DFT results

| crystal | case | theory | Ti IAO atomic charge [e] | average Cl ligand charge (IAO) [e] | mean IAO charge of the aqua ligands [e] | IAO charge on the most positive H [e] | electron spin population at the titanium centre |
|---|---|---|---|---|---|---|---|
| [TiCl<sub>3</sub>(H<sub>2</sub>O)<sub>3</sub>] dissolved in water | spin-1/2 octahedral complex | ωB97M-V/SMD//B3LYP-D4 with no outer waters | 1.17 | -0.57 | 0.18 | 0.440 | 0.97 |